Simulation summary

Q: What does HSE06 give for Co2Zr3Sc2 (space group C2/m) (at 1.5 GPa)?
A: The density of states within about 0.2 eV of the Fermi level is 0.829 states/eV per atom.